First-principles data

Compound; Space group; System; Theory; Remark; Result; experiment
the reaction H2* + F* → HF* + H* on Mo(110) precovered with 10.7 F per nm²; -; 1.12 nm² cell; optB88-vdW//rev-vdW-DF2; "the same calculation in rev-vdW-DF2 missed its lab check on clean surfaces' barriers; the layer has a lower arrangement that the search missed; the clean surface's value is doubtful"; difference in gas-referenced transition-state energy between the covered and clean surfaces (covered − clean) 0.61 eV; -
the gas-phase abstraction MoO2F2 + SiH3 → MoO2F + SiH3F; -; -; ωB97M-V//ωB97X-D3(BJ); -; "Eckart transmission coefficient for the highest-energy transition state at 100 °C 1; Eckart transmission coefficient for the highest-energy transition state at 200 °C 1; Eckart transmission coefficient for the highest-energy transition state at 300 °C 1; Eckart transmission coefficient for the highest-energy transition state at 400 °C 1"; -
F-covered amorphous Al2O3 (7.2 F atoms/nm²); -; ligand transfer F* + SiCl4 → Cl* + SiFCl3, which hands Cl to a top Al atom (originally bonded to 2 O and 2 F), 1.11 nm² supercell; HSE06-D3(BJ)//r²SCAN+rVV10; "r2SCAN+rVV10 missed its lab check on barriers; one patch of a glass that a learned potential made; the surface is metastable, as it has a lower form"; "E(TS) − E(adsorbed state) 0.73 eV; energy of the TS referenced to the separated reactants 0.06 eV; reverse activation barrier relative to the adsorbed products 0.80 eV; maximum energy climb along the path through desorption, from any state to a later one 0.73 eV"; -
bare Cu(111) slab; -; "reaction [C4H9S]* + CoCp2 → C5H5* + [C4H9S]Co(C5H5) (CoCp2 = bis(cyclopentadienyl)cobalt) at a full inhibitor layer of butanethiol (bound by BuSH → C4H9S* + ½ H2; 6.1 per nm²), less one molecule per cell,, surface cell area 1.48 nm²"; rev-vdW-DF2//r²SCAN+rVV10; "not checked against measurements; a lower path may exist; an inhibitor lifts off the surface, over an unknown barrier; an unconfirmed saddle"; "transition-state energy referenced to the reactants at infinite separation 2.38 eV; surface reaction barrier starting from the adsorbed state 2.77 eV"; -
W5Si3; I4/mcm, No. 140; interstitial N (N_i); DFT-PBEsol; not checked against measurements; "relative formation energy of N (most stable site = 0) under extreme W-rich conditions, at which a native defect forms at no energy cost 0.61 eV; relative formation energy of N (most stable site = 0) under extreme Si-rich conditions, at which a native defect forms at no energy cost 0.74 eV; E_f − E_f,min for N sites at mid-range chemical potentials 0.35 eV"; -
silanol-terminated alpha-cristobalite SiO2 (101) surface, 4.9 OH nm⁻², all single silanols; -; "etch step (*O)Si(OH)3 + H2O(g) + H2O(g) → *OH + H2O(g) + Si(OH)4(g) (H2O breaking the last Si-O back bond, with a second H2O as the proton's relay; once the site has reacted with 2 H2O), 1.63 nm² supercell"; ωB97M-V//r²SCAN+rVV10; not checked against measurements; "combined adsorption energy of the two reactant molecules before reaction (negative = exothermic) -1.36 eV; reaction energy from the separated reactants to the separated products 0.69 eV; ΔE (separated reactants → separated products, best site) 0.63 eV; ΔE from separated reactants to adsorbed products, prior to desorption -1.08 eV; total desorption energy of both gaseous products 1.77 eV"; -
one added water molecule (whole or as two hydroxyls) in amorphous In2O3; -; at a site beside a void where it rests at charge 0 as two hydroxyls, with O bonded to In at 2.14 Å, In at 2.21 Å, In at 2.64 Å, and O bonded to In at 2.25 Å, In at 2.29 Å, In at 2.30 Å; HISS; "a learned potential made the glass; not checked against measurements, and a related check on crystals missed; one site in one model; includes a lasting rearrangement of the glass"; energy of two hydroxyls relative to the intact molecule -0.78 eV; -
H2O adsorbed on the N/Ti-terminated TiN(100) surface; -; -; rev-vdW-DF2; -; "change in zero-point energy upon adsorption 0.08 eV; net atoms-in-molecules (AIM) charge of the adsorbate -0.02 e; ΔΦ_ads at an area of 1.07 nm² per adsorbate -0.15 eV; maximum harmonic vibrational wavenumber of the adsorbate 3633 cm^-1"; -
a-HfO2 with an OH site density of 6.7 sites/nm²; -; "reaction O-[C4H12NSi]* + HfCpCl3 → O-Hf(C5H5)Cl2* + [C4H12NSi]Cl (HfCpCl3 = trichloro(cyclopentadienyl)hafnium) at a full inhibitor layer of bis(dimethylamino)dimethylsilane (bound by SiMe2(NMe2)2 + H* → SiC4H12N* + C2H7N; 1.7 per nm²), surface cell area 1.19 nm²"; HSE06-D3(BJ)//r²SCAN+rVV10; "not checked against measurements; an unconfirmed saddle; one patch of a glass that a learned potential made"; "transition-state energy referenced to the reactants at infinite separation 1.38 eV; surface reaction barrier starting from the adsorbed state 2.13 eV"; -
amorphous indium-gallium oxide (1:1 In:Ga); -; "O atom (neighbours Ga at 1.84 Å (which has 4 O), Ga at 1.87 Å (4 O), In at 2.16 Å (5 O); 2.34 Å from the defect) at interstitial H (charge 0; as H on metal; nearest metals Ga at 1.9 Å, Ga at 2.5 Å, In at 2.7 Å, Ga at 2.7 Å and In at 2.7 Å)"; HSE06 on r²SCAN geometries; "a learned potential made the glass; this form is never the stable one in HSE06"; "integrated s spin density within the atom's PAW sphere 0.004 electrons; p contribution to the atom's net spin in its projector augmented-wave (PAW) sphere 0.054 electrons"; -
bare C54-TiSi2(001); -; "reaction [C2H3O2]* + Hf(NMe2)4 → NMe2* + [C2H3O2]Hf(NMe2)3* (Hf(NMe2)4 = tetrakis(dimethylamido)hafnium) at a full inhibitor layer of acetic acid (bound by AcOH → C2H3O2* + H*; 3.2 per nm²), less one molecule per cell,, 1.57 nm² cell"; r²SCAN+rVV10; "an unconfirmed saddle; the slab has a lower form"; "reacting Hf-O distance at the transition state 2.47 angstrom; reacting Hf-N distance at the transition state 2.16 angstrom; reacting N-Si distance at the transition state 2.79 angstrom"; -
amorphous SiN:H containing 20 at.% hydrogen (modeled as Si44N62H26); -; reaction Si-N + NH3 → Si-NH2 + H-N of one molecule with one Si-N bond, precursor complex for attack at the Si of one SiN4 unit, on a typical 1.72 Å bond whose leaving N is shared by 3 Si at 123° and 147° to it; r²SCAN+rVV10; the glass is a bond-switching model; "QTAIM charge of the attacked Si center 3.11 e; QTAIM charge of the leaving N atom -2.32 e; AIM charge on the nitrogen atom from the reactant molecule -1.26 e; Bader charge of the transferred hydrogen 0.41 e"; -
reaction MoCl5(g) + 13/12 Si3H8(g) → MoSi2(s) + 5/4 SiCl4(g) + 13/3 H2(g); -; -; CCSD(T) with measured sublimation enthalpies and rev-vdW-DF2's formation energy of the solid; -; reaction enthalpy at 298 K -7.20 eV; -
T-phase (P42/nmc) Hf0.5Zr0.5O2 (101) film with 5 layers of metal ions and vacuum on both sides; -; indexed with a = 3.6 Å, b = 3.6 Å, c = 5.2 Å, alternating Hf/Zr planes, +1.5% in-plane biaxial strain, unpassivated; r²SCAN+rVV10; "not checked against measurements; it may have no barrier to the lower form; only metastable"; "effective coordination number in cation layer 1, counted from the positively polarized surface 5.6; effective coordination number in cation layer 2, counted from the positively polarized surface 6.6; effective coordination number in cation layer 3, counted from the positively polarized surface 6.6; effective coordination number in cation layer 4, counted from the positively polarized surface 6.6; effective coordination number in cation layer 5, counted from the positively polarized surface 5.5"; -
PbPd3; Pm-3m, No. 221; -; DFT-r2SCAN; -; lattice parameter a 4.072 angstrom; a = 4.01 Å (L1_2 (AuCu3 type))
ZrCp(NMe2)3 adsorbed on Si(100)-(2×1), with one OH and one H on each dimer, and every OH on the same side of the row; -; intact molecule, surface coverage 0.85 nm^-2; r²SCAN+rVV10; at best metastable, as a reacted form is lower in r2SCAN+rVV10; "net QTAIM charge of the adsorbate 0.11 e; ΔE_vac on adsorption -0.46 eV"; -